Computed values

At the PET-OMat-S (machine-learned potential) level, WSiC₂ (P3m1) shows a Voigt–Reuss–Hill shear modulus of 87.55 GPa, a VRH Young's modulus of 231.8 GPa, an elastic modulus C11 of 344.6 GPa, an elastic modulus C12 of 123.7 GPa, an elastic modulus C13 of 149.7 GPa and an elastic modulus C33 of 469.9 GPa.
At the WC level, a Cd₂ZnS₂Se(100) slab (Imm2) (6.1 Å film) shows a valence band maximum below the vacuum level of 5.9 eV.
At the DFT-PBE level, a TaW(010) slab (Cmmm) (6.9 Å film) shows a DOS near E_F (about ±0.2 eV) of 0.873 states/eV per atom.
According to DFT-r2SCAN, an ultrathin sheet of BiTaS₄ (Cm) (3 layers) (remark: doubtful: the cells may differ in a second way, such as a distortion that only some of them made, so their differences needn't come from the stated change) has an E_vac − E_F of 6.3 eV.